HSE06 hybrid DFT gives LaSc3As4Se4 (space group Pm) an average distance from the Se site to its 7 nearest neighbors of 2.991 Å.